| compound | space group | system | theory | remark | result |
|---|---|---|---|---|---|
| SiMe3(NMe2) adsorbed on bare monoclinic HfO2(-111) | - | coverage 0.76 per nm², intact | rev-vdW-DF2//r2SCAN+rVV10 | not checked against measurements | electronic adsorption energy ΔE_ads, exothermic negative -1.16 eV |
| dissociative ionization of gaseous WH2Cl into WH2 + Cl⁺ + 2 e⁻ by electron impact | - | - | B2GP-PLYP-D3(BJ)//ωB97X-D3(BJ) | not checked against measurements | thermodynamic threshold (T = 0 K) 17.41 eV |
| pseudomorphic Rh on monolayer MoS2 | - | - | r2SCAN+rVV10 | - | equibiaxial mismatch strain εxx = εyy relative to the film's own fcc (111) (tensile > 0) 18.4 % |
| OC(O)CC(O)CFO(a) → OC(O)CC(O)CO(a) + F(a) on the Cu(111) facet | - | - | r2SCAN+rVV10//rev-vdW-DF2 | the same calculation in rev-vdW-DF2 missed its lab check; a lower path, on which other bonds change too, may exist | barrier height from the adsorbed reactant to the transition state 1.26 eV |
| reaction Al(CH3CH(CH2)CH3)2(dmap)* → Al(CH3CH(CH2)CH3)2* + dmap* on Al-terminated θ-CuAl2(001) | - | dmap: 1-dimethylamino-2-propoxide | r2SCAN+rVV10//rev-vdW-DF2 | the same calculation in rev-vdW-DF2 missed its lab check; the barrier may be too low, as DFT didn't follow the whole path; DFT didn't follow the whole path | barrier height from the adsorbed reactant to the transition state 0.88 eV; transition-state level on the energy profile, with the gas-phase reactant as zero -0.86 eV |
| monoclinic (P21/c) HfO2 with Sn on 6.25% of the cation sites and uncompensated vacancies on 1.56% of the O sites | - | stress-free, one quasi-random Hf30Sn2O63 cell | r2SCAN+rVV10 | - | monoclinic angle β 98.8 degrees; volume/cation 34.23 Å³ |
| Ir(111) with a quarter monolayer of O adsorbed at fcc hollows in a (2×2) pattern | - | surface Ir atom (bonded to 9 Ir, and to Cl of the adsorbate; 1.2 Å below the adsorbate-free surface's top heavy atom; one of 2 alike) beside intact adsorbed MoO2Cl2, at a coverage of 0.98/nm² | RPBE ΔSCF on r2SCAN+rVV10 geometries | its lab check passed, but had no case like this; a bond of the surface opens | Ir 4f7/2 core-electron binding energy (CEBE) from EF on a scale anchored to one measured line 60.46 eV; Ir 4f7/2 core-level shift with respect to the substrate line -0.35 eV |
| GaAs (gallium arsenide) | - | Ga-site vacancy, N↑ − N↓ equivalent to 2 μB at q = -1 and 1 μB at q = -2 | DD-r2SCAN | such values missed their lab check | effective mode energy in charge state -1, one-dimensional -1/-2 configuration coordinate 9 meV; lattice relaxation energy in charge state -2, starting from the relaxed structure of charge state -1 0.17 eV; Huang–Rhys S of the final charge state -2 after a vertical transition at the geometry of charge state -1 13; effective mode energy in charge state -2, one-dimensional -1/-2 configuration coordinate 13 meV; FWHM at 0 K of the luminescence from electron capture by a centre of charge -1 0.12 eV |
| O-deficient Ge-doped monoclinic Hf0.5Zr0.5O2 (P21/c), 3.12% of cations replaced by Ge and 3.12% of O sites vacant without charge compensation | - | stress-free, Zr16Hf15GeO62 SQS supercell, one configuration | PBEsol | not checked against measurements | theoretical VBM–CBM gap (counting any defect levels) 1.8 eV |
| Be2Nb3 | P4/mbm, tetragonal | (001) surface orientation, [100] transport direction, no grain boundaries, purely diffuse surface scattering | r2SCAN + a Boltzmann size-effect model | not checked against measurements; its bulk resistivity comes from a calculation that missed its lab check | electrical resistivity at T = 295 K for a square cross-section interconnect line with 5 nm width 72.0 μΩ cm; electrical resistivity at T = 295 K for a square cross-section interconnect line with 10 nm width 59.4 μΩ cm; electrical resistivity at T = 295 K for a square cross-section interconnect line with 20 nm width 53.4 μΩ cm |
| the reaction Ru(CH2CHCHCH2)(PhEt)(g) + 24 N2O(g) → Ru(s) + 12 CO2(g) + 8 H2(g) + 24 N2(g) | - | PhEt: ethylbenzene | CCSD(T) with measured sublimation enthalpies | - | 298 K reaction enthalpy -72.18 eV |
| GaN (P63mc) with Zn on 2.08% of the Ga sites (9.2×10²⁰ cm⁻³) | - | periodic array of neutral dopants, at the undoped r2SCAN lattice, no spin-orbit coupling | TASK on r2SCAN geometries | not checked against measurements | depth of the Fermi level below the VBM (pristine host, same hole density, compensating jellium) 0.136 eV |
| wurtzite AlN | P63mc | Si on N's site, net spin 3 μB at charge +2 and 2 μB at charge +1 | HISS | the spin is unsure; such values missed their lab check | lattice relaxation energy in charge state +2, starting from the relaxed structure of charge state +1 0.78 eV; Huang–Rhys S of the final charge state +2 after a vertical transition at the geometry of charge state +1 14; effective mode energy in charge state +2, one-dimensional +2/+1 configuration coordinate 47 meV; lattice relaxation energy in charge state +1, starting from the relaxed structure of charge state +2 0.82 eV; Huang–Rhys S of the final charge state +1 after a vertical transition at the geometry of charge state +2 15; effective mode energy in charge state +1, one-dimensional +2/+1 configuration coordinate 48 meV |
| bare WC(0001), ending in W | - | reaction SiMe3(NMe2) → C5H14NSi* + H* (by C-H scission; SiMe3(NMe2) = (dimethylamino)trimethylsilane), supercell area of 0.88 nm² | optB88-vdW//r2SCAN+rVV10 | not checked against measurements | adsorbed-product state energy with respect to the isolated reactants (with annealing of the surface) -2.63 eV |
| amorphous indium gallium oxide with an atomic In:Ga ratio of 2:1 | - | O atom (bonded to 4 In; 3.80 Å from the defect) at interstitial H (charge -1; as a hydroxyl; nearest metals Ga at 2.4 Å, In at 2.6 Å, In at 2.6 Å, Ga at 2.8 Å and In at 2.9 Å) | r²SCAN | not checked against measurements; a learned potential made the glass; metals trap two of the electrons, and in HSE06 such forms are almost never as stable as charge +1; without the cell's charged background, about 0.2 eV higher per unit of positive charge; with the core hole its sign may differ | initial-state contribution to the O 1s binding energy shift from the average over O atoms in the defect-free film -0.04 eV; initial-state O 1s core-level binding energy shift relative to the same atom in the defect-free structure 0.03 eV |
| RhH(PF3)4 adsorbed on Si-terminated MnP-type RhSi(011) (axes b < a < c) precovered with 5.1 I per nm² | - | A = 1.58 nm² | RPBE//rev-vdW-DF2 | the same calculation in rev-vdW-DF2 missed its lab check on clean surfaces; the search may have missed a lower arrangement of the layer | adsorbate binding energy (negative = attractive) 0.24 eV; adsorption energy difference from the bare surface (positive if weaker) -0.12 eV |